Simulation summary

With LAK, we obtain for Au substituting for Ir in RuIr in I41/amd (1 in 16) a DOS within ~0.4 eV of E$_F$ of 0.949 states/eV per atom.
With AM05, we obtain for AgSc$_3$Mg$_2$ in P4/mmm a DOS within ~0.4 eV of E$_F$ of 1.114 states/eV per atom.